Calculated properties

Formula; Symmetry; System; expt.; Theory; Remark; Result
cubic CaPt₄Ag; F4̄3m, #216; -; -; HSEsol; doubtful; density of states within about 0.4 eV of the Fermi energy 0.352 states/eV per atom
orthorhombic Ag₁₁CuSn₃Sb; Pmm2, #25; neutral Sb-on-Sn antisite defect (next to 11 Ag and 1 Cu), 32-atom cell, from the pure elements; -; r²SCAN+D3(BJ)-ATM; -; formation energy 0.1 eV
monoclinic Ba₂SiS₄; P2₁/m, #11; neutral S vacancy (site 1 of 3), 28-atom cell, from the pure elements; -; vdW-DF-C09; doubtful: it includes the strain energy of another functional's geometry; formation energy 3.3 eV
hexagonal Au₃Ag₃Al₂ (101̄0); P6̄2m, #189; 12.5 Å film; -; HSE06 hybrid DFT; doubtful: it includes the strain energy of another functional's geometry; γ_surf 1.1 J/m²
WSTe; Imm2; sheet, 2 layers; -; r²SCAN+D3(BJ); -; computed band gap 1.2 eV
cubic CaAlF₆; Fm3̄m, #225; neutral F vacancy, 32-atom cell, from the pure elements; -; DFT-LDA; doubtful: it includes the strain energy of another functional's geometry; formation energy 0.8 eV
trigonal Pb₂GeBr₆; P3̄1m, #162; Sb substituting for Pb, 1 in 6; -; r²SCAN+rVV10; doubtful: the cell's symmetry or starting geometry may have kept it from a lower structure; "total magnetization of the cell 1 μB; maximum local spin moment 0.432 μB"
monoclinic Cu₂HgSnS₂Se₂; C2, #5; -; -; DFT (PBEsol); -; computed HOMO-LUMO energy gap ΔEHL 0.000 eV
tetragonal In₃GaSb₄; P4̄m2, #115; -; -; HSE06 hybrid DFT; -; "computed max. energy gap near EF 0.271 eV; computed HOMO-LUMO energy gap ΔEHL 0.271 eV"
tetragonal NaCuC₂; P4/mmm, #123; -; -; DFT (PBEsol); without LO-TO splitting; maximum zone-center phonon frequency (no LO-TO splitting) 1967 cm⁻¹
Ca2Mg4Zn; R-3m; (0001) surface, 14.8 Å film; -; DFT (PBEsol); -; γ_surf 0.7 J/m²
hexagonal Co₂Sn₃ (0001); P6₃/mmc, #194; 18.9 Å film; -; HSE06 hybrid DFT; -; computed band gap 0.0 eV
monoclinic Fe₄Pt₂Pd₃ (100); C2/m, #12; 4.0 Å film; -; r2SCAN meta-GGA; -; "mean nearest-neighbour distance 2.506 Å; film thickness (nucleus to nucleus) 2.655 Å; minimum nearest-neighbour distance 2.425 Å"
TaSn4Se10; P-3m1; Cl substituting for Se (site 2 of 5), 1 in 30; -; r²SCAN+D3(BJ); -; "a 3.762 Å; length of lattice vector c 31.22 Å; mean distance between the dopant and its 3 nearest neighbours 2.778 Å; volume change per atom 0.228 %"
tetragonal RuNi₆Zn; P4/mmm, #123; neutral H in an interstitial position, 32-atom cell, from the pure elements; -; r2SCAN meta-GGA; doubtful: the cells may be in different spin or electronic states, so their differences needn't come from the stated change; formation energy 0.0 eV
monoclinic Ti₇CN₆; C2/m, #12; neutral N vacancy (site 2 of 3), 42-atom cell; -; r²SCAN+rVV10; -; density of states within about 0.4 eV of the Fermi energy 0.388 states/eV per atom
hexagonal GaAl₂As₃; P6₃mc, #186; Si substituting for As (next to 4 Al), 1 in 24; -; r²SCAN+D3(BJ)-ATM; doubtful: the moment doesn't fit the electron count, so bands are partly filled on this k-mesh; "computed max. energy gap near EF 1.213 eV; computed HOMO-LUMO energy gap ΔEHL 0.000 eV"
Ni3Sn2Sb; Cmcm; (100) surface, 11.8 Å film; -; DFT (PBEsol); -; density of states within about 0.2 eV of the Fermi energy 0.619 states/eV per atom
rhombohedral CdInAsS; R3m, #160; Zn substituting for Cd, 1 in 7; -; r²SCAN+rVV10; -; "computed max. energy gap near EF 0.543 eV; computed HOMO-LUMO energy gap ΔEHL 0.543 eV"
rhombohedral MgSnGe₂O₆; R3, #146; 2D slab, 1 layer; -; vdW-DF2; doubtful; conduction band minimum below the vacuum level 3.1 eV
cubic perovskite BaNbO₃; Pm3̄m, #221; Mn substituting for Nb, 12.5% Mn; -; HSE06 hybrid DFT; doubtful: the cells may be in different spin or electronic states, so their differences needn't come from the stated change; "density of states within about 0.4 eV of the Fermi energy 0.078 states/eV per atom; spin polarisation near the Fermi level 50.82 %"
trigonal InAl₃P₂Sb₂; P3m1, #156; -; -; HSE06 hybrid DFT; -; ΔEf -0.3 eV/atom
trigonal TiTa₅Al₂C₄; P3̄m1, #164; Zr substituting for Ta (site 2 of 3), 1 in 20; -; r2SCAN meta-GGA; -; "a 3.098 Å; length of lattice vector c 19.00 Å; mean distance between the dopant and its 3 nearest neighbours 2.256 Å; volume change per atom 0.815 %"
monoclinic TiGeO₄ (110); C2/m, #12; 10.5 Å film; -; r²SCAN+D3(BJ); -; conduction band minimum below the vacuum level 4.7 eV
Ba4SbTe2Br; I4/mmm; -; -; MACE-MPA-0 (machine-learned potential); -; lowest zone-centre optic mode frequency (negative when imaginary) 40.63 cm⁻¹
AuInSn; Cm; Pb substituting for In (site 2 of 4), 1 in 12; -; DFT (PBEsol); -; ΔE_sub 0.4 eV
rhombohedral CaBi₂S₄; R3̄m, #166; 2D slab, 2 layers; -; rVV10; -; conduction band minimum below the vacuum level 5.1 eV
ReTe₂; -; neutral Te vacancy (site 3 of 4) in a sheet, 36-atom cell; -; r2SCAN meta-GGA; -; conduction band minimum below the vacuum level 3.9 eV
BaNi2Ga2; I4/mmm; (100) surface, 4.2 Å film; -; r2SCAN meta-GGA; -; "mean nearest-neighbour distance 2.543 Å; film thickness (nucleus to nucleus) 3.138 Å; minimum nearest-neighbour distance 2.392 Å"
orthorhombic Rb₂AsP₂; Fmmm, #69; neutral P vacancy, 30-atom cell, from the pure elements; -; MS1; doubtful: it includes the strain energy of another functional's geometry; formation energy 1.1 eV
tetragonal KMnCl₃; P4/mbm, #127; -; KMnCl3 (orthorhombic, Pnma): ordered moment = 3.78 μB (for Mn, 1.4 K); PBEsol+SOC; not the ground state; "maximum local spin moment 4.455 μB; magnitude of the largest atomic orbital magnetic moment 0.003 μB"
monoclinic BaMnAs₂O₈ (100); C2/m, #12; 4.0 Å film; -; r2SCAN meta-GGA; not the ground state; maximum local spin moment 1.405 μB